- TaLiH4 (P4/mmm): r2SCAN field gradient Vzz (Li) -0.06 ×10²¹ V/m², field gradient's asymmetry (Li) 0.00, quadrupole coupling size (Li) 0.055 MHz, highest NQR line (Li) 0.028 MHz, field gradient Vzz (Ta) 7.05 ×10²¹ V/m², field gradient's asymmetry (Ta) 0.00
- HfRu2Zn (P4/mmm): r2SCAN formation energy -0.39 eV/atom
- BiTi2As (P63/mmc): r2SCAN permittivity at 633 nm (ε1) 9.7, permittivity at 633 nm (ε2) 15
- Au2PtSc (I4/mmm): r2SCAN volume 17.1 Å³/atom
- AgGe2As3 (Cc): r2SCAN states at the Fermi level 0.052 per eV per atom
- SrMgNi4 (F-43m): r2SCAN nearest neighbours (Ni–Ni) 2.48 Å, nearest neighbours (Mg–Ni) 2.94 Å, nearest neighbours (Sr–Ni) 2.94 Å
- IrAlCaO6 (P-31c): HSE06 theoretical band gap 0.46 eV
- IrMnZnO6 (P-31c): r2SCAN+U largest spin moment within a sphere 2.57 μB